Mo6IrPt (#200), Cu substitutional on Ir, site fraction 1/4 / r2SCAN / electronic density of states near the Fermi level (within about 0.4 eV) 0.935 states/eV per atom
delta-WN (P-6m2), B substituting for N, 5.56% B / r2SCAN / electronic density of states near the Fermi level (within about 0.4 eV) 0.465 states/eV per atom
SrCa3Rh (#2) / r2SCAN+SOC / electronic density of states near the Fermi level (within about 0.2 eV) 0.609 states/eV per atom
Ba2IrPdIn4 (#38), (010) facet, thickness t = 6.8 Å / HSE06 / electronic density of states near the Fermi level (within about 0.2 eV) 0.355 states/eV per atom
PbPo (#225), (001) facet, thickness t = 9.9 Å / HSE12s / conduction band minimum below the vacuum level 3.90 eV
scheelite-type YVO4 (I41/a), (101) surface, 13.7 Å film / AM05 / ionization potential (IP) 5.75 eV
Co3Ni (P63/mmc) / MEAM (force field) / mean atomic volume 11.0 Å3/atom
BaPtAl2 (#160) / PBEsol (remark: without LO-TO splitting) / highest Γ-point phonon frequency 353 cm-1
HgSe (#62), neutral Se-on-Hg antisite defect, Hg-rich limit, 32-atom supercell / rVV10 / ΔEf 0.94 eV
SrAuO2 (#12), P substitutional on O (4-fold site), site fraction 1/12 / PBEsol (remark: doubtful) / calculated largest Eg near the Fermi energy 0.653 eV
Pb2SnS3 (#71), (100) facet, thickness t = 8.3 Å / PBEsol / specific surface energy 0.30 J m⁻²
LaRh2Si2N (#139), O substitutional on N, site fraction 1/5 / PBEsol / electronic density of states near the Fermi level (within about 0.4 eV) 0.398 states/eV per atom